L12 Pt3Pb in Pm-3m by HISS (remark: without LO-TO splitting) => highest phonon wavenumber at q = 0 (without LO–TO splitting) 161 cm^-1
HfFeNiSi2 in I-4m2, -2.4% uniaxial strain along [001] by HSE06 (remark: without LO-TO splitting) => highest phonon wavenumber at q = 0 (without LO–TO splitting) 567 cm^-1
Zr2PdAl3 in R-3m, -1.5% [1-100] uniaxial strain by HSE06 (remark: without LO-TO splitting) => highest phonon wavenumber at q = 0 (without LO–TO splitting) 463 cm^-1
LaYCuZn in P4mm by PBEsol (remark: without LO-TO splitting) => highest phonon wavenumber at q = 0 (without LO–TO splitting) 147 cm^-1
CsNa2Bi in Pmmn by PBEsol (remark: without LO-TO splitting) => highest phonon wavenumber at q = 0 (without LO–TO splitting) 177 cm^-1
SrGaScS4 in P4/nbm, in the SrGaAlS4 lattice by r²SCAN (remark: without LO-TO splitting) => highest phonon wavenumber at q = 0 (without LO–TO splitting) 435 cm^-1
K4H2ClBr in P2/m, at 4 gigapascals by r²SCAN (remark: without LO-TO splitting) => highest phonon wavenumber at q = 0 (without LO–TO splitting) 781 cm^-1
Ti5Ir in Cmmm by SevenNet-l3i5 (machine-learned potential) (remark: without LO-TO splitting) => highest phonon wavenumber at q = 0 (without LO–TO splitting) 203 cm^-1